Simulation summary

According to DFT (PBEsol), the (110) surface of strontium platinum hydride (Sr2PtH6) (Cmce, No. 64) (thickness t = 10.3 Å) has an electron affinity of 2.02 eV. At the r2SCAN meta-GGA level, the (010) surface of Al-Cu compound Al2Cu (P2_1/m, No. 11) (thickness t = 7.0 Å) shows a work function of 4.20 eV. At the DFT (PBEsol) level, V_Se× (site 3 of 3) in Cd3ZnSSe3 (Pm, No. 6) (32-atom supercell, elemental reference states) shows a defect formation energy of 2.12 eV. According to DFT (PBEsol), the (010) surface of tin tantalum niobium oxide (SnTaNbO6) (Cm, No. 8) (thickness t = 3.8 Å) has a computed smallest direct gap of 3.036 eV.